DFT results

- Nb2Pt9Zn (P4/mmm): DFT (r2SCAN) mean Bader charge on niobium atoms 1.74 e, mean Bader charge on platinum atoms -0.47 e, mean Bader charge on zinc atoms 0.75 e
- B2CaO13S3 (P21/m): DFT (r2SCAN) mean Bader charge on calcium atoms 1.73 e, mean Bader charge on boron atoms 2.45 e, mean Bader charge on sulfur atoms 4.10 e, mean Bader charge on oxygen atoms -1.46 e
- Al16Ba2Pt9 (Immm): DFT (r2SCAN) mean Bader charge on barium atoms 1.20 e, mean Bader charge on platinum atoms -3.52 e, mean Bader charge on aluminum atoms 1.83 e
- AlGaMgZr (Pmmm): DFT (r2SCAN) mean Bader charge on magnesium atoms 1.51 e, mean Bader charge on zirconium atoms 0.76 e, mean Bader charge on gallium atoms -1.47 e, mean Bader charge on aluminum atoms -0.80 e
- RuScTa2 (Immm): DFT (r2SCAN) mean Bader charge on scandium atoms 1.46 e, mean Bader charge on tantalum atoms 0.08 e, mean Bader charge on ruthenium atoms -1.62 e
- AsAu2Ba6 (Pnnm): DFT (r2SCAN) mean Bader charge on barium atoms 0.93 e, mean Bader charge on gold atoms -1.82 e, mean Bader charge on arsenic atoms -1.97 e
- rubidium monofluorophosphate (Pnma): DFT (r2SCAN) mean Bader charge on rubidium atoms 0.89 e, mean Bader charge on phosphorus atoms 3.83 e, mean Bader charge on oxygen atoms -1.58 e, mean Bader charge on fluorine atoms -0.87 e
- GaInS5Sr2 (Cmc21): DFT (r2SCAN) mean Bader charge on strontium atoms 1.56 e, mean Bader charge on indium atoms 1.42 e, mean Bader charge on gallium atoms 1.30 e, mean Bader charge on sulfur atoms -1.17 e